[ωB97M-V/SMD//B3LYP-D4] titanium–oxygen bond rupture by H2O2 in water, with the oxygen–oxygen bond preserved, for the TiF3–OSi(OH)3 cluster representing titanium silicate, 3 added explicit waters, c(etchant) = 1 mol/L, via initial addition of the new group to the metal (remark: this method missed its lab check; includes the metal's uptake of water; the metal may hold too few waters; forms with a further bridge, which can be much lower, were left out): relative electronic energy of intermediate 3 (bond intact, new non-water group bound to the metal) vs. separated reactants = -101.3 kJ/mol, electronic energy of TS4 (H transfer) relative to the separated reactants = -76.9 kJ/mol, electronic energy of the fourth intermediate relative to the separated reactants (with the bond whole and a new group other than water on the metal) = -90.1 kJ/mol, E_el(TS5, Ti–O cleavage) − E_el(separated reactants) = -86.6 kJ/mol, electronic energy of the product complex relative to the isolated reactants = -101.7 kJ/mol